First-principles data

DFT-r2SCAN run on Li₂CdSiS₂Se₂ in Cc, no. 9 finished: direction-averaged hole mass mh (harmonic mean) = 0.909 m_e, median optical excitation energy = 6.724 eV, total-energy difference E − E(ordered Fmm2) = -1.418 meV atom⁻¹
SevenNet-0 (machine-learned potential) run on Ta₅Cr₄ in I4/mmm, no. 139 finished: mean atomic volume = 15 Å³ per atom
DFT-HSE06 run on Sr₂Ca₄SeTe₅ in C2/m, no. 12, under uniaxial strain of -1% in the [010] direction finished: cell parameter a = 7.876 Å, unit-cell parameter b = 13.48 Å, length of lattice vector c = 7.871 Å, crystallographic density Dx = 4.429 g/cm^3, mean nearest-neighbour (NN) spacing = 3.136 Å, minimum first-shell coordination distance d_min of Te = 3.154 Å
MS-PBEl run on Sc₄PtZnAlGa in R3m, no. 160 finished: electronic density of states near the Fermi level (within about 0.2 eV) = 0.495 states/eV per atom